First-principles data

| compound | space group | system | theory | remark | result |
|---|---|---|---|---|---|
| ScSeS | C2/m | electrons | r2SCAN with spin–orbit coupling | The undoped crystal's own electrons and holes change the coefficient by 10 μV/K or more up to 10¹⁹ per cm³ at 600 K and up to 10²⁰ at 900 K, and the second set's often at heavier doping and lower temperature too. Those values hang on the gap, and on giving electrons and holes the same relaxation time. r2SCAN usually makes a gap too narrow. HSE06 gives these bands a gap of 0.89 eV | peak relaxation-time-normalized power factor at 300 K 7.0 ×10¹⁰ W/(m K² s); peak relaxation-time-normalized power factor at 600 K 19 ×10¹⁰ W/(m K² s); peak relaxation-time-normalized power factor at 900 K 33 ×10¹⁰ W/(m K² s) |
| La1 N3 Zn3 | P6_3/mmc | at T = 300 K | r2SCAN meta-GGA | - | κ_lat 3.1 W/mK; lattice contribution to thermal conductivity in the isotopically pure limit 3.2 W/mK; lattice thermal conductivity at a crystallite size of 100 nm 2.5 W/mK; lattice component of thermal diffusivity 1.2 mm²/s; volumetric heat capacity at constant volume 2.63 MJ/(m³ K); heat-capacity-weighted mean anharmonic linewidth relative to frequency (%) 4.9 |